{"compound": "gold palladium tin antimonide (Au₂Pd₂SnSb)", "space_group": "I4mm, #107", "method": "SOGGA11", "volume [Å³/atom]": 19.4}
{"compound": "Ba2ZnP2", "space_group": "Ibam", "method": "DFT-r2SCAN", "volume [Å³/atom]": 28.7}
{"compound": "K2FCl", "space_group": "R-3m", "method": "DFT-PBEsol", "formation energy [eV/atom]": -2.32}
{"compound": "PbTiF6", "space_group": "Fm-3m", "system": "-1.5% uniaxial strain along [001]", "method": "DFT-r2SCAN", "lowest optical phonon at the zone centre (negative if imaginary) [cm⁻¹]": -49.91, "mean electronic relative permittivity": 2.396, "long-wavelength refractive index (mean over directions)": 1.548, "birefringence (extraordinary less ordinary index)": 0.001}
{"compound": "potassium sodium zirconium chloride (KNaZrCl₆)", "space_group": "I4̄, #82", "method": "MS-PBEl", "remark": "doubtful: it relaxed to a cell whose proportions differ from the given one's by over 8%", "formation energy [eV/atom]": -1.90}
{"compound": "Na4Zn", "space_group": "I4/mmm", "method": "AM05", "computed band gap [eV]": 0.00}
{"compound": "zirconium niobium rhenium sulfide (ZrNb₂ReS₈)", "space_group": "P3m1, #156", "method": "r²SCAN+D3(BJ)", "remark": "doubtful; without LO-TO splitting", "highest zone-center phonon frequency [cm-1]": 408}
{"compound": "rubidium sodium sulfide (RbNaS)", "space_group": "F4̄3m, #216", "method": "WC", "computed band gap [eV]": 2.04}
{"compound": "ω-iron", "method": "DFT-r2SCAN", "remark": "without LO-TO splitting", "highest zone-center phonon frequency [cm-1]": 277}
{"compound": "ScNi5Al4", "space_group": "P4/mmm", "method": "DFT-r2SCAN", "lattice constant a [Å]": 2.893, "lattice constant c [Å]": 14.88, "density [g/cm³]": 5.948, "mean distance to the nearest neighbour [Å]": 2.495}
{"compound": "Ru₂Ga₃ intermetallic", "space_group": "I4/mmm, #139", "method": "PBEsol+DMFT", "largest lasting moment of a d shell in the paramagnet [μB]": 0.093, "largest instantaneous moment of a d shell [μB]": 1.438, "mass enhancement of the quasiparticles": 1.095}
{"compound": "ordered Sn₁.₅Si₁.₅Pb", "space_group": "P3m1, #156", "method": "r²SCAN+rVV10", "volume [Å³/atom]": 30.1}
{"compound": "cobalt monoboride (CoB)", "space_group": "P6₃/mmc, #194", "method": "HSE12s", "computed band gap [eV]": 0.00, "experimental value": "CoB (Pnma): band gap = 0 eV (a metal, no gap)"}
{"compound": "magnesium aluminum gallium oxide (Mg₂AlGa₃O₈)", "space_group": "R3̄m, #166", "method": "DFT-PBEsol", "mean electron effective mass [m_e]": 0.30}
{"compound": "CdScAsSe", "space_group": "R3m", "method": "DFT-PBEsol", "remark": "doubtful: it relaxed to a cell whose proportions differ from the given one's by over 8%", "mean electronic relative permittivity": 8.151, "long-wavelength refractive index (mean over directions)": 2.855, "birefringence (extraordinary less ordinary index)": 0.175}
{"compound": "barium rhodium germanide (BaRhGe₃)", "space_group": "I4mm, #107", "method": "MS2", "remark": "doubtful: it includes the strain energy of another functional's geometry", "formation energy [eV/atom]": -0.60}
{"compound": "TaW₂Mo₂ intermetallic", "space_group": "I4/mmm, #139", "method": "r²SCAN+SOC", "formation energy [eV/atom]": -0.08}
{"compound": "AlGaP2O8", "space_group": "C2", "method": "r²SCAN+rVV10", "formation energy [eV/atom]": -2.60}
{"compound": "cesium indium bromide (CsInBr₂)", "space_group": "C2/c, #15", "method": "DFT-PBEsol", "formation energy [eV/atom]": -1.29}
{"compound": "tungsten titanium molybdenum telluride (WTiMo₂Te₈)", "space_group": "Pmm2, #25", "method": "rVV10", "bulk modulus [GPa]": 39}
{"compound": "In₃Al₃PAs₅", "space_group": "P3m1, #156", "method": "revTPSS", "mean electron effective mass [m_e]": 0.08}
{"compound": "K₂MoOF₅", "space_group": "I4mm, #107", "method": "WC", "largest spin moment on one atom [μB]": 0.831}
{"compound": "ordered Si₀.₅Ge₀.₁₂₅Sn₀.₃₇₅", "space_group": "P2, #3", "system": "uniaxially strained by -1.2% along [001]", "method": "PET-MAD-S 1.6 (machine-learned potential)", "remark": "without LO-TO splitting", "highest zone-center phonon frequency [cm-1]": 425}
{"compound": "LiSrCuCl₃F₃", "space_group": "P1, #1", "method": "TM", "remark": "not the ground state", "largest spin moment on one atom [μB]": 0.926}
{"compound": "beryllium cadmium selenide (BeCd₄Se₅)", "space_group": "R3m, #160", "method": "DFT-PBEsol", "elastic Debye temperature [K]": 194.2}
{"compound": "W₃Ti intermetallic", "space_group": "P4/mmm, #123", "method": "TM", "volume [Å³/atom]": 15.8}
{"compound": "CuGeSiP3", "space_group": "Cm", "method": "DFT-PBEsol", "lowest optical phonon at the zone centre (negative if imaginary) [cm⁻¹]": 78.66, "mean lattice thermal conductivity at 300 K [W/(m K)]": 28.83, "mean lattice thermal conductivity at 300 K with a single isotope of each element [W/(m K)]": 29.72}
{"compound": "magnesium thorium iodide (MgThI₆)", "space_group": "P3̄1m, #162", "method": "r²SCAN+D3(BJ)", "volume [Å³/atom]": 43.3}
{"compound": "indium aluminum antimonide (In₆AlSb₇)", "space_group": "R3m, #160", "method": "PET-OMat-S (machine-learned potential)", "remark": "without LO-TO splitting", "highest zone-center phonon frequency [cm-1]": 293}
{"compound": "sodium iron bismuth oxide (NaFe₂BiO₆)", "space_group": "R3, #146", "method": "AM05", "density of states within about 0.4 eV of the Fermi level [states/eV per atom]": 0.388, "spin polarisation near the Fermi level [%]": -16.84, "largest spin moment on one atom [μB]": 3.019}
{"compound": "B3PAsSb", "space_group": "Imm2", "system": "at 3 GPa", "method": "DFT-HSE06", "computed band gap [eV]": 1.19}
{"compound": "ZrBiSe", "space_group": "C2/m", "method": "DFT (LDA)", "volume [Å³/atom]": 23.6}